First-principles data

Formula	System	Functional	Remark	Result
gas-phase protolysis TiCpCl3 + CH3OH → Ti(CH3O)Cl3 + CpH	-	transition-state theory with Eckart tunneling on r2SCAN-D4//ωB97X-D3(BJ)	the same calculation in ωB97M-V missed its lab check on rates; part of the path wasn't followed, so the barrier may be higher	log10 k at 100 °C (high-pressure limit, k in cm³ molecule⁻¹ s⁻¹) -25.3; log10 k at 200 °C (high-pressure limit, k in cm³ molecule⁻¹ s⁻¹) -23.2; log10 k at 300 °C (high-pressure limit, k in cm³ molecule⁻¹ s⁻¹) -21.8; log10 k at 400 °C (high-pressure limit, k in cm³ molecule⁻¹ s⁻¹) -20.8
formation of NiOCl2 and N2 from NiCl2 and N2O by gas-phase O-atom transfer	-	transition-state theory with Eckart tunneling on PBE0-D3(BJ)//ωB97X-D3(BJ)	the same calculation in ωB97M-V missed its lab check on rates; needs a change of spin, so may be far slower; a path in another spin may be far faster; a far lower saddle may exist	log10 of the rate constant in cm³ molecule⁻¹ s⁻¹ (100 °C, quintet path, high-pressure limit) -47.9; log10 of the rate constant in cm³ molecule⁻¹ s⁻¹ (200 °C, quintet path, high-pressure limit) -40.1; log10 of the rate constant in cm³ molecule⁻¹ s⁻¹ (300 °C, quintet path, high-pressure limit) -34.9; log10 of the rate constant in cm³ molecule⁻¹ s⁻¹ (400 °C, quintet path, high-pressure limit) -31.2
gas-phase conversion of RuCl4 to Ru(SiHCl2)Cl3 via silylation by SiH2Cl2 with release of HCl	-	transition-state theory with Eckart tunneling on CCSD(T)//ωB97X-D3(BJ)	not checked against measurements; a ground state's spin is unsure; part of the path wasn't followed, so the barrier may be higher; needs a change of spin, so may be far slower; a path in another spin may be far faster; its basis overbinds saddles with such heavy atoms, so the barrier is probably too low	log10 of the singlet-channel high-pressure limiting rate coefficient in cm³ molecule⁻¹ s⁻¹ at 100 °C -23.4; log10 of the singlet-channel high-pressure limiting rate coefficient in cm³ molecule⁻¹ s⁻¹ at 200 °C -21.5; log10 of the singlet-channel high-pressure limiting rate coefficient in cm³ molecule⁻¹ s⁻¹ at 300 °C -20.2; log10 of the singlet-channel high-pressure limiting rate coefficient in cm³ molecule⁻¹ s⁻¹ at 400 °C -19.2
gas-phase reaction SnCl4 + CH3SH → Sn(CH3S)Cl3 + HCl	-	transition-state theory with Eckart tunneling on PW6B95-D3(BJ)//ωB97X-D3(BJ)	the same calculation in ωB97M-V missed its lab check on rates	log10 k at 100 °C (high-pressure limit, k in cm³ molecule⁻¹ s⁻¹) -20.8; log10 k at 200 °C (high-pressure limit, k in cm³ molecule⁻¹ s⁻¹) -19.4; log10 k at 300 °C (high-pressure limit, k in cm³ molecule⁻¹ s⁻¹) -18.4; log10 k at 400 °C (high-pressure limit, k in cm³ molecule⁻¹ s⁻¹) -17.7
gas-phase protolysis Ru(CH2CHCH2)2(cod) + HCl → Ru(CH2CHCH2)(cod)Cl + CH3CHCH2	cod: 1,5-cyclooctadiene	transition-state theory with Eckart tunneling on ωB97M-V//ωB97X-D3(BJ)	this method missed its lab check on rates	log10 k at 100 °C (high-pressure limit, k in cm³ molecule⁻¹ s⁻¹) -22.3; log10 k at 200 °C (high-pressure limit, k in cm³ molecule⁻¹ s⁻¹) -20.3; log10 k at 300 °C (high-pressure limit, k in cm³ molecule⁻¹ s⁻¹) -19.0; log10 k at 400 °C (high-pressure limit, k in cm³ molecule⁻¹ s⁻¹) -18.1
gas-phase reaction TaI5 + HBr → TaBrI4 + HI	-	transition-state theory with Eckart tunneling on ωB97M-V//ωB97X-D3(BJ)	this method missed its lab check on rates	log10 k at 100 °C (high-pressure limit, k in cm³ molecule⁻¹ s⁻¹) -16.1; log10 k at 200 °C (high-pressure limit, k in cm³ molecule⁻¹ s⁻¹) -15.5; log10 k at 300 °C (high-pressure limit, k in cm³ molecule⁻¹ s⁻¹) -15.1; log10 k at 400 °C (high-pressure limit, k in cm³ molecule⁻¹ s⁻¹) -14.8
gas-phase ligand exchange Pt(CH3)2(cod) + SiH2Cl2 ⟶ PtH(CH3)(cod) + SiHCl2CH3	cod: 1,5-cyclooctadiene	transition-state theory with Eckart tunneling on ωB97M-V//ωB97X-D3(BJ)	not checked against measurements; part of the path wasn't followed, so the barrier may be higher	log10 k at 100 °C (high-pressure limit, k in cm³ molecule⁻¹ s⁻¹) -22.9; log10 k at 200 °C (high-pressure limit, k in cm³ molecule⁻¹ s⁻¹) -21.5; log10 k at 300 °C (high-pressure limit, k in cm³ molecule⁻¹ s⁻¹) -20.5; log10 k at 400 °C (high-pressure limit, k in cm³ molecule⁻¹ s⁻¹) -19.8